DFT results

low-density a-InGaZnO4 model with ρ = 5.53 g·cm⁻³, O atom (neighbours Ga at 1.82 Å (which has 4 O), Zn at 1.99 Å (4 O), In at 2.10 Å (5 O)), defect-free, melt-quenched sample 2, broadened by 1 eV, energy scale aligned to the experimental peak of ZnO by r²SCAN with a full core hole (remark: such values missed their lab check; a learned potential made the glass) → E_onset (O K-edge, σ = 0.25 Mb) 531.57 eV, O K-edge XAS centroid (528–548 eV) 538.59 eV, oxygen K-edge absorption peak energy (1st of 4 peaks) 534.0 eV, absorption peak position E_peak at the O K edge (peak 2 of 4) 536.3 eV, O K-edge absorption peak energy (3rd of 4 peaks) 539.3 eV, 4th peak energy in O K-XANES (of 4 peaks) 545.7 eV